Simulation summary

- ordered Hf0.5Zr0.5O2 (Pc), H_i-Ta_Hf complex, polar orthorhombic phase, Hf and Zr in alternate (001) planes, charge -1, C1 symmetry: RPBE at r2SCAN's lattice H–Ta bond length at the defect 1.832 Å